Computed values

When a two-dimensional structure of rhombohedral SbBiSeTe₂ (R3m) (1 ML) is calculated with PBE+D3(BJ), the mean distance to the nearest neighbour is 3.010 Å, the height between the outermost atoms is 7.180 Å and the lattice constant a is 4.218 Å.